SrF2 surface with (111) orientation, reaction Sr* + F* + Zn(C2H5)2(g) → Sr(C2H5)* + ZnF(C2H5)(g) at a top Sr atom (originally bonded to 7 F), 1.29 nm^2 surface supercell by HSE06-D3(BJ)//r²SCAN+rVV10 (remark: not checked against measurements) → reaction energy of the ligand's uptake 1.94 eV
amorphous Si3N4 with 4.3 NH2 and 4.3 NH per nm², reaction [CH3O3S]* + Ru(EtCp)2 → EtCp* + [CH3O3S]Ru(EtCp) (Ru(EtCp)2 = bis(ethylcyclopentadienyl)ruthenium) at a full inhibitor layer of methanesulfonic acid (bound by MeSO3H + NH2* → CH3SO3* + NH3; 3.4 per nm²), less one molecule per cell,, 1.16 nm² cell, gas at 10 Pa by transition-state theory on ωB97M-V//r²SCAN+rVV10 (remark: not checked against measurements; from a constrained structure, not a true saddle; its edge-sharing tetrahedra may be unusually reactive; one patch of a glass that a learned potential made; the slab has a lower form; with estimated vibrations) → common logarithm of the forward reaction rate coefficient (per second, from the adsorbed state) at 250 °C -39.3
the gas-phase dissociation MoCl(OH) → Mo(OH) + Cl by r²SCAN-D4//ωB97X-D3(BJ) (remark: not checked against measurements) → BDE(0 K) 4.23 eV
W2C (space group P-31m), Ag on W's site, rich limits set by the pure elements or spontaneous vacancies, ignoring other compounds by PBEsol on r²SCAN geometries (remark: not checked against measurements) → heat of solution of bulk silver at the W-rich limit 2.50 eV, heat of solution of bulk silver at the C-rich limit 2.39 eV